With r²SCAN, we obtain for Mg1 P2 (Cmce) (at a temperature of 300 K) a lattice thermal conductivity along the a axis within a single 100 nm grain of 2.9 W/mK, a lattice thermal conductivity along the b axis within a single 100 nm grain of 2.2 W/mK and a lattice thermal conductivity κL of an individual 100 nm crystallite along the c axis of 2.6 W/mK. With r2SCAN+U, we obtain for As2 Co1 O6 (P-31m) (at a temperature of 300 K) a lattice thermal conductivity along the a axis within a single 100 nm grain of 15 W/mK, a lattice thermal conductivity along the b axis within a single 100 nm grain of 15 W/mK and a lattice thermal conductivity κL of an individual 100 nm crystallite along the c axis of 7.1 W/mK.